Task: estimate the r2SCAN+U result for CaNiF6 (R-3, rhombohedral) (evaluated at temperature T = 300 K).
Answer: cubic forces at classical thermal displacements percent of harmonic 16, four phonon percent of heat carrying phonons scattering 41 and tunnelling percent of conductivity 28

Q: What does r2SCAN+U give for MnAl2O4 spinel (Fd-3m) (at 300 K)?
A: The cubic forces at classical thermal displacements percent of harmonic is 12, the four phonon percent of heat carrying phonons scattering is 3 and the tunnelling percent of conductivity is 4.